First-principles data

We ran LDA on the (11-20) surface of carborundum (SiC) in R3m (4.6 Å slab) (remark: doubtful: it includes the strain energy of another functional's geometry) and found that its E_surf is 2.92 J m⁻². In the lab, SiC (phase not stated) shows a mean surface energy of 2.8 J/m² (ceramic). We ran PBEsol on LaMn2Li3 in P6/mmm and found that its N(E) within ~0.4 eV of E_F is 0.797 states/eV per atom and its maximum local spin moment is 3.360 μ_B. We ran LDA on the (001) surface of sodium orthothiostannate (Na4SnS4) in P-421c (10.4 Å slab) and found that its electron affinity is 4.11 eV. When Sr2ZrTiO6 in I4/m is calculated with B3LYP, the calculated direct band gap is 4.633 eV. When SrNi2Ge2 in I4/mmm is calculated with vdW-DF-C09 (remark: doubtful: it includes the strain energy of another functional's geometry), the formation energy is -0.55 eV per atom. We ran PBEsol+D3(BJ) on Mg2HgZnTe4 in C2 and found that its electron band mass is 0.12 mₑ. We ran MACE-MPA-0 (machine-learned potential) on In2Ga3As5 in R3m and found that its volume is 26.2 Å³ per atom. When Cu3Bi2 in P-3m1 is calculated with PBE+D3 (remark: doubtful), the N(E) within ~0.2 eV of E_F is 0.392 states/eV per atom. When Ru2PSb in Pmn21 is calculated with MACE-MPA-0 (machine-learned potential), the bulk elastic modulus is 160 GPa. We ran PBE on a neutral Si vacancy in Ge3Si3N8 in P-6 (28-atom cell, from the pure elements) and found that its formation energy is 11.18 eV. When W2AuAl5 in P4/mmm is calculated with RPBE, the N(E) within ~0.4 eV of E_F is 0.278 states/eV per atom. We ran EAM (force field) on the (11-20) surface of L11 NiCu in R-3m (4.9 Å slab) and found that its E_surf is 2.81 J m⁻². When BeCd3Zn2S6 in P3m1 is calculated with r2SCANh, the calculated largest E_g near the Fermi energy is 2.558 eV and the calculated energy gap between occupied and unoccupied states is 2.558 eV. When the (110) surface of zinc-blende aluminum monophosphide (7.7 Å slab) is calculated with LDA, the electron affinity is 4.49 eV. When the (110) surface of Pb5SSe4 in I4/mmm (12.1 Å film) is calculated with PBEsol (remark: doubtful), the E_surf is 0.18 J m⁻². We ran PBEsol on a Ru_Fe center (next to 4 Co and 8 Ni) in Fe2Co3Ni3 in P4mm (25% Ru-doped) and found that its N(E) within ~0.4 eV of E_F is 1.079 states/eV per atom, its spin polarization around the Fermi energy is -29.64 %, its cell spin magnetic moment is 21.08 μ_B and its maximum local spin moment is 2.814 μ_B. When a free-standing 2D crystal of ScSbSeTe2 is calculated with HSE06, the electron affinity is 4.43 eV. We ran PBEsol on a neutral Fe-on-Ru antisite in Fe7Ru in Im-3m (32-atom cell, Ru-rich) and found that its formation energy is -0.66 eV. When a Cu_i× center in Si4C3Ge in Amm2 (supercell of 32 atoms) is calculated with SCAN, the N(E) within ~0.4 eV of E_F is 0.134 states/eV per atom. When Hf4As2O4BrCl in P1 is calculated with MACE-MPA-0+D3(BJ) (machine-learned potential), the volume is 15.9 Å³ per atom. We ran MACE-MPA-0 (machine-learned potential) on In3PAsSb in P3m1 and found that its formation energy is -0.16 eV per atom. When NbSbO5 in Cmc21 is calculated with PBE (remark: doubtful), the directionally averaged hole effective mass (harmonic mean) is 3.144 mₑ. We ran r²SCAN on the (10-10) surface of zinc monoxide (ZnO) (8.5 Å slab) and found that its electron affinity is 4.51 eV. Experimentally, it has an electron affinity of 4.6 eV (single crystal, (10-10) face, sputtered and annealed, extrapolated to time zero after annealing, ARUPS). We ran PBEsol on the (100) surface of Co2ZrSi2 in I4/mmm (5.6 Å slab) and found that its average nearest-neighbor distance is 2.314 angstrom, its separation of the film's two opposite outermost atomic planes is 3.970 angstrom and its shortest interatomic distance is 2.161 angstrom.